Calculated properties

orthorhombic nickel monosilicide (space group Pnma, orthorhombic), P atom occupying a Ni lattice site (PNi); RPBE (remark: not checked against measurements); algebraically smallest eigenvalue of P_ij, the elastic dipole tensor (positive if the crystal expands) 1.1 eV; second-largest principal component of the elastic dipole tensor (positive if the defect expands the lattice) 11.4 eV; P_1 (elastic dipole principal values ordered P_1 ≥ P_2 ≥ P_3, positive for dilatation of the crystal) 12.4 eV
θ-aluminum oxide (space group C2/m, monoclinic), H–H defect pair (H_i–H_i), most stable geometry for each charge state; DFT (r2SCAN) (remark: the pair may not be bound; not checked against measurements); P_min (q = -2, E_F at VBM), lowest principal value of the elastic dipole tensor P_ij (P > 0 for expansion) 4.8 eV; second-largest principal value of the elastic dipole tensor P_ij at q = -2 with the Fermi level at the valence band edge (positive sign for expansion) 11.3 eV; largest eigenvalue of the defect force-dipole tensor at charge -2, with the Fermi level at the valence band edge (positive when the defect expands the lattice) 26.1 eV
3C-silicon carbide, B atom occupying a Si lattice site (BSi), most stable geometry for each charge state; hybrid DFT (HSE06) (remark: not checked against measurements); algebraically smallest eigenvalue of P_ij, the elastic dipole tensor, in the 0 charge state (positive if the crystal expands) -8.1 eV; middle principal value of the elastic dipole tensor P_ij at q = 0 (positive = expands the crystal) -8.1 eV; largest principal value of the elastic dipole tensor in charge state 0 (positive for lattice expansion) -1.8 eV
aluminum nitride (AlN), O interstitial defect (O_i), most stable geometry for each charge state; hybrid DFT (HSE06) (remark: the same atoms are lower as another defect; not checked against measurements); P_min (q = +1, E_F at VBM), lowest principal value of the elastic dipole tensor P_ij (P > 0 for expansion) 8.1 eV; second-largest principal value of the elastic dipole tensor P_ij at q = +1 with the Fermi level at the valence band edge (positive sign for expansion) 12.0 eV; largest eigenvalue of the defect force-dipole tensor at charge +1, with the Fermi level at the valence band edge (positive when the defect expands the lattice) 21.3 eV
bixbyite indium(III) oxide, W atom occupying an In lattice site (WIn), most stable geometry for each charge state; DD-r2SCAN (remark: not checked against measurements); P_min (q = +3, E_F at VBM), lowest principal value of the elastic dipole tensor P_ij (P > 0 for expansion) 0.3 eV; second-largest principal value of the elastic dipole tensor P_ij at q = +3 with the Fermi level at the valence band edge (positive sign for expansion) 1.1 eV; largest eigenvalue of the defect force-dipole tensor at charge +3, with the Fermi level at the valence band edge (positive when the defect expands the lattice) 1.4 eV
zinc oxide (ZnO), As atom occupying a Zn lattice site (AsZn), most stable geometry for each charge state; DFT (r2SCAN) (remark: not checked against measurements); P_min (q = +1, E_F at VBM), lowest principal value of the elastic dipole tensor P_ij (P > 0 for expansion) 5.5 eV; second-largest principal value of the elastic dipole tensor P_ij at q = +1 with the Fermi level at the valence band edge (positive sign for expansion) 5.5 eV; largest eigenvalue of the defect force-dipole tensor at charge +1, with the Fermi level at the valence band edge (positive when the defect expands the lattice) 10.1 eV
cubic Sc2O3 (space group Ia-3), Al on Sc's site, in its lowest form at each charge; DD-r2SCAN (remark: the supercell may bias an open shell's anisotropy; not checked against measurements); P_min (q = -1, E_F at VBM), lowest principal value of the elastic dipole tensor P_ij (P > 0 for expansion) -8.2 eV; second-largest principal value of the elastic dipole tensor P_ij at q = -1 with the Fermi level at the valence band edge (positive sign for expansion) -6.7 eV; largest eigenvalue of the defect force-dipole tensor at charge -1, with the Fermi level at the valence band edge (positive when the defect expands the lattice) -5.0 eV
ZrSiO4 (space group I41/amd), P on Si's site, in its lowest form at each charge; DFT (r2SCAN) (remark: not checked against measurements); P_min (q = +1, E_F at VBM), lowest principal value of the elastic dipole tensor P_ij (P > 0 for expansion) -5.7 eV; second-largest principal value of the elastic dipole tensor P_ij at q = +1 with the Fermi level at the valence band edge (positive sign for expansion) -1.4 eV; largest eigenvalue of the defect force-dipole tensor at charge +1, with the Fermi level at the valence band edge (positive when the defect expands the lattice) -1.4 eV
monoclinic gallium(III) oxide, F atom occupying an O lattice site (FO), most stable geometry for each charge state; DFT (r2SCAN) (remark: not checked against measurements); P_min (q = +1, E_F at VBM), lowest principal value of the elastic dipole tensor P_ij (P > 0 for expansion) -0.3 eV; second-largest principal value of the elastic dipole tensor P_ij at q = +1 with the Fermi level at the valence band edge (positive sign for expansion) 2.4 eV; largest eigenvalue of the defect force-dipole tensor at charge +1, with the Fermi level at the valence band edge (positive when the defect expands the lattice) 2.7 eV
germanium (Ge), substitutional Cu (CuGe), most stable geometry for each charge state; DD-r2SCAN (remark: the spin is unsure); P_min (q = -1, E_F at VBM), lowest principal value of the elastic dipole tensor P_ij (P > 0 for expansion) -9.2 eV; second-largest principal value of the elastic dipole tensor P_ij at q = -1 with the Fermi level at the valence band edge (positive sign for expansion) 1.6 eV; largest eigenvalue of the defect force-dipole tensor at charge -1, with the Fermi level at the valence band edge (positive when the defect expands the lattice) 1.6 eV
diamond cubic Si (space group Fd-3m), Tc on Si's site, in its lowest form at each charge; DD-r2SCAN; algebraically smallest eigenvalue of P_ij, the elastic dipole tensor, in the 0 charge state (positive if the crystal expands) 0.3 eV; middle principal value of the elastic dipole tensor P_ij at q = 0 (positive = expands the crystal) 0.3 eV; largest principal value of the elastic dipole tensor in charge state 0 (positive for lattice expansion) 1.6 eV
monoclinic ZrO2 (space group P21/c), Mg on Zr's site next to a vacancy of O, in its lowest form at each charge; DD-r2SCAN (remark: not checked against measurements); P_min (q = -2, E_F at VBM), lowest principal value of the elastic dipole tensor P_ij (P > 0 for expansion) -4.9 eV; second-largest principal value of the elastic dipole tensor P_ij at q = -2 with the Fermi level at the valence band edge (positive sign for expansion) -2.3 eV; largest eigenvalue of the defect force-dipole tensor at charge -2, with the Fermi level at the valence band edge (positive when the defect expands the lattice) 6.6 eV